Computed values

| Formula | Space group | Theory | Result |
|---|---|---|---|
| tetragonal Ti2Ta5 | I4/mmm | r2SCAN | plasma frequency 4.89 eV; rms Fermi velocity 3.56 ×10⁵ m/s; resistivity times mean free path 7.96 ×10⁻¹⁶ Ω m²; lowest plasma frequency 3.27 eV; highest plasma frequency 5.52 eV; resistivity times mean free path along best axis 6.20 ×10⁻¹⁶ Ω m² |
| monoclinic Ca2MgFeO6 | C2/m | r²SCAN+U | plasma frequency 1.54 eV; rms Fermi velocity 1.56 ×10⁵ m/s; resistivity times mean free path 34.9 ×10⁻¹⁶ Ω m²; lowest plasma frequency 1.32 eV; highest plasma frequency 1.70 eV; resistivity times mean free path along best axis 30.5 ×10⁻¹⁶ Ω m² |
| orthorhombic NiSbAs | Pmn21 | r2SCAN | plasma frequency 4.28 eV; rms Fermi velocity 5.36 ×10⁵ m/s; resistivity times mean free path 15.7 ×10⁻¹⁶ Ω m²; lowest plasma frequency 3.77 eV; highest plasma frequency 4.88 eV; resistivity times mean free path along best axis 13.1 ×10⁻¹⁶ Ω m² |
| cubic MgTaFe4 | F-43m | r2SCAN | plasma frequency 3.32 eV; rms Fermi velocity 3.79 ×10⁵ m/s; resistivity times mean free path 18.5 ×10⁻¹⁶ Ω m²; spin polarisation of current 48 % |
| tetragonal ordered CaRh2In0.5Ga1.5 | P-4m2 | r2SCAN | plasma frequency 3.62 eV; rms Fermi velocity 5.16 ×10⁵ m/s; resistivity times mean free path 20.2 ×10⁻¹⁶ Ω m²; lowest plasma frequency 2.73 eV; highest plasma frequency 3.98 eV; resistivity times mean free path along best axis 16.9 ×10⁻¹⁶ Ω m² |
| orthorhombic NbVNiRh | Pmmm | r2SCAN | plasma frequency 4.82 eV; rms Fermi velocity 4.09 ×10⁵ m/s; resistivity times mean free path 9.43 ×10⁻¹⁶ Ω m²; lowest plasma frequency 4.49 eV; highest plasma frequency 5.35 eV; resistivity times mean free path along best axis 8.14 ×10⁻¹⁶ Ω m² |
| tetragonal ordered SrPd2Ge0.5Si1.5 | P-4m2 | r2SCAN | plasma frequency 5.09 eV; rms Fermi velocity 6.53 ×10⁵ m/s; resistivity times mean free path 12.7 ×10⁻¹⁶ Ω m²; lowest plasma frequency 3.16 eV; highest plasma frequency 5.82 eV; resistivity times mean free path along best axis 9.54 ×10⁻¹⁶ Ω m² |
| monoclinic Sc2Pt2In3Ge | Cm | r2SCAN | plasma frequency 3.33 eV; rms Fermi velocity 5.91 ×10⁵ m/s; resistivity times mean free path 27.2 ×10⁻¹⁶ Ω m²; lowest plasma frequency 2.92 eV; highest plasma frequency 3.86 eV; resistivity times mean free path along best axis 21.3 ×10⁻¹⁶ Ω m² |